Calculated properties

formula  space group  functional  remark  formation energy referenced to the P4/mmm phases of Y₂IrAuC and Y₂IrAgC [meV atom⁻¹]
AuAgIr₂Y₄C₂  I4/mmm, tetragonal  WC  doubtful: it includes the strain energy of another functional's geometry  -0.883